When Cu<sub>3</sub>Ag<sub>4</sub>Ni [C2/m] (fixed Ag<sub>4</sub>PtCu<sub>3</sub> cell) is calculated with r2SCAN, the net moment is 0.00 μB/atom.